{"formula": "Cl-terminated Si(100)-(2×1) (one Cl per dimer atom)", "case": "etch step (*O)2(*SiCl)SiCl + HCl(g) → (*O)(*SiCl)SiCl2 + *OH (HCl breaking the Si-O back bond; O inserted in two of its back bonds), 1.18 nm² supercell", "xc": "r2SCAN+rVV10", "change in surface-normal dipole per cell with products adsorbed vs. the pre-reaction surface (outward positive) [e Å]": 0.13}
{"formula": "H-covered AlN(000-1)", "case": "reaction InCH3(g) → InCH3* (adsorption of a growth species), H on three top atoms in four, 1.00 nm² cell", "xc": "r2SCAN+rVV10", "change in the cell's outward dipole (with the molecule adsorbed, from the slab before adsorption) [e Å]": -0.61}
{"formula": "H-Ge(110) surface with each top Ge atom singly terminated", "case": "etch step (*Ge)(*GeH)GeF2 + HF(g) → (*Ge)GeF3 + *GeH2 (HF breaking the Ge-Ge chain bond; once the site has reacted with 1 HF), 1.36 nm² supercell", "xc": "r2SCAN+rVV10", "Δμz per cell (TS − initial surface, z pointing out of the surface) [e Å]": -0.13, "Hirshfeld (stockholder) charge of the reacting fluorine atom in the activated complex [e]": -0.15, "Hirshfeld (stockholder) charge of the reacting hydrogen atom in the activated complex [e]": 0.05, "change in surface-normal dipole per cell with products adsorbed vs. the pre-reaction surface (outward positive) [e Å]": -0.18}
{"formula": "amorphous SiO2 with a surface OH density of 4.1 nm⁻²", "case": "etch step (*O)3SiF + HBr(g) → (*O)2SiBrF + *OH (HBr breaking the Si-O back bond), Si site with initial bond lengths Si-F 1.56 Å and Si-O 1.61, 1.62, 1.63 Å, breaking the 1.63 Å bond, 1.45 nm² cell", "xc": "r2SCAN+rVV10", "remark": "one patch of a glass that a learned potential made; one site of one small amorphous model; the surface is metastable, as it has a lower form", "change in surface-normal dipole per cell with products adsorbed vs. the pre-reaction surface (outward positive) [e Å]": -0.20}
{"formula": "a-Si3N4 with coverages of 4.3 nm⁻² for F and 4.3 nm⁻² for NH", "case": "etch step (*N)3SiF + HF(g) → (*N)2SiF2 + *NH (HF breaking the Si-N back bond), Si site with initial bond lengths Si-F 1.58 Å and Si-N 1.73, 1.77, 1.80 Å, breaking the 1.80 Å bond, 1.16 nm² cell", "xc": "r2SCAN+rVV10", "remark": "its edge-sharing tetrahedra may be unusually reactive; one patch of a glass that a learned potential made; one site of one small amorphous model; the surface is metastable, as it has a lower form", "change in surface-normal dipole per cell with products adsorbed vs. the pre-reaction surface (outward positive) [e Å]": -0.03}
{"formula": "Si0.5Ge0.5(100) with coadsorbed OH (on every dimer Si) and H (on every dimer Ge) in an alternating-side pattern along the row", "case": "etch step (*Ge)(*GeH)(*Si)Si(OH) + HF(g) → (*GeH)(*Si)SiF(OH) + *GeH (HF breaking the Si-Ge back bond), Si site with initial bond lengths Si–O 1.66 Å, Si–Si 2.36 Å, Si–Ge 2.39 and 2.47 Å, cleavage of the 2.39 Å bond, 1.22 nm² surface cell", "xc": "r2SCAN+rVV10", "remark": "one random arrangement of the alloy", "Δμz per cell (TS − initial surface, z pointing out of the surface) [e Å]": -0.08, "Hirshfeld (stockholder) charge of the reacting germanium atom in the activated complex [e]": 0.02, "Hirshfeld (stockholder) charge of the reacting silicon atom in the activated complex [e]": 0.24, "Hirshfeld (stockholder) charge of the reacting fluorine atom in the activated complex [e]": -0.20, "Hirshfeld (stockholder) charge of the reacting hydrogen atom in the activated complex [e]": 0.01, "change in surface-normal dipole per cell with products adsorbed vs. the pre-reaction surface (outward positive) [e Å]": -0.13}